Simulation summary

Q: What does r²SCAN with semicore states give for a Zn atom (bonded to 4 O at 1.95 to 2.00 Å) in a-InGaZnO₄ (low density, 5.53 g/cc) (no defects, quench #1) (remark: such values missed their lab check; a learned potential made the glass)?
A: The ⁶⁷Zn quadrupolar coupling constant C_Q is -16.3 MHz.